HSE06 predicts that an As$_{\mathrm{N}}$ center in ScAl$_{7}$N$_{8}$ in Cm, No. 8 (alloy with ordered site occupancy, 2a crystallographic site with 4 adjacent aluminum atoms, 1.94 Å away on average) has a distance from the As atom to its nearest neighbour, Al (charge 0) of 2.29 Å and a displacement of the As atom from the lattice site (charge 0) of 0.07 Å.